DFT results

Task: estimate the r2SCAN result for the point defect La_Sr in SrZnF5 in C2/c (1 out of 4).
Answer: lattice constant a 9.303 Å, lattice constant b 6.666 Å, lattice constant c 7.914 Å, mean distance from the doped site to its 7 nearest neighbours 2.382 Å and change in volume per atom 0.258 %

Task: estimate the PBEsol result for HfMnIrRh in F-43m.
Answer: lattice constant a 6.262 Å, density 14.29 g/cm³, mean distance to the nearest neighbour 2.712 Å and shortest distance between two atoms 2.712 Å